HISS run on Ta₃NbW₄ (Pmmm), chromium-on-niobium substitution (Cr(Nb)), 1/4 substitution finished: average DOS within approximately ±0.4 eV of the Fermi level = 0.604 states/eV per atom
r2SCAN+rVV10 run on Hf₃V₂Se₁₀ (P1̄), sulfur-on-selenium substitution (S(Se)) (site 4 of 5), 1/20 substitution (remark: doubtful: the cells may differ in a second way, such as a distortion that only some of them made, so their differences needn't come from the stated change) finished: average DOS within approximately ±0.4 eV of the Fermi level = 0.378 states/eV per atom, spin polarisation near the Fermi level = 61.77 %, total spin magnetic moment of the cell = 4.604 μ_B, maximum site-projected spin moment = 1.539 μ_B
HISS run on SrAgIn₂ (Cmcm) finished: average DOS within approximately ±0.4 eV of the Fermi level = 0.295 states/eV per atom
HSE06 run on TaRuRhGa (I4̄m2), zinc-on-gallium substitution (Zn(Ga)), 1/8 substitution finished: average DOS within approximately ±0.4 eV of the Fermi level = 0.229 states/eV per atom